Calculated properties

Within PBEsol on rescaled r2SCAN geometries, interstitial C ($\mathrm{C_{i}}$) in Mo3 Si1 (space group Pm-3n) (p(CH$_4$) = p(H$_2$) = 1 bar, assuming no compound formation) (remark: not checked against measurements) is found to have a common logarithm of the equilibrium C-to-host atom ratio in solid solution at 100 °C of -54.7, a common logarithm of the equilibrium C-to-host atom ratio in solid solution at 400 °C of -27.6 and a common logarithm of the equilibrium C-to-host atom ratio in solid solution at 800 °C of -14.9.